DFT-PBEsol predicts that Zr₆CoAl₂ (No. 189) has a calculated band gap of 0.00 eV. DFT-PBEsol predicts that AlGaAs2 (P-4m2) (on the lattice of AlGaP2) has a calculated band gap of 1.11 eV. HSE06@PBE predicts that CdZnTe₂ (No. 122) has a calculated band gap of 1.80 eV. As measured, Si0.7Ge0.3 (alloy, amorphous) has an optical gap of 1.55 eV (film, hydrogenated (a-Si1-xGex:H), glow discharge). DFT-PBE gives Ge₃Si₇ (No. 160) a calculated band gap of 0.56 eV.